amorphous In-Ga-Zn oxide (In:Ga:Zn = 2:2:1), O atom (bonded to 2 In, 1 Ga and 1 Zn; 3.18 Å from the defect) at interstitial H (charge +1; as a hydroxyl; nearest metals In at 2.3 Å, Ga at 2.6 Å, In at 2.6 Å, In at 2.7 Å and Ga at 2.9 Å) | HSE06 on r2SCAN geometries (remark: such values missed their lab check; a learned potential made the glass) | quadrupole coupling C_Q of ¹⁷O 2.51 MHz
a-InGaZnO (In:Ga:Zn = 5:1:6), O atom (bonded to 1 In, 1 Ga and 2 Zn; 3.28 Å from the defect) at an O vacancy (charge 0; the missing O was bonded to 1 In and 3 Zn; nearest metals In at 1.5 Å, Zn at 1.5 Å, Zn at 2.4 Å, Zn at 2.9 Å and In at 3.5 Å) | LAK on r2SCAN geometries (remark: such values missed their lab check; a learned potential made the glass; it may ionize in a larger cell) | quadrupole coupling C_Q of ¹⁷O -3.04 MHz
InGaZnO4 in the amorphous state, O atom (bonded to 1 In, 1 Ga and 1 Zn at 1.83 to 2.18 Å), quenched, defect-free, sample ID 4 | LAK on r2SCAN geometries (remark: such values missed their lab check; a learned potential made the glass) | quadrupole coupling C_Q of ¹⁷O 4.88 MHz
a-InGaZnO (In:Ga:Zn = 1:1:4), O atom (bonded to 2 In and 2 Zn; 3.17 Å from the defect) at interstitial H (charge -1; as a hydroxyl; nearest metals Ga at 2.5 Å, In at 2.5 Å, In at 2.6 Å, In at 2.7 Å and Zn at 2.8 Å) | DFT (r2SCAN) (remark: such values missed their lab check; a learned potential made the glass; it may ionize in a larger cell; metals trap two of the electrons, and in HSE06 such forms are almost never as stable as charge +1; includes a lasting rearrangement of the glass) | quadrupole coupling C_Q of ¹⁷O 2.86 MHz | field-gradient asymmetry η 0.53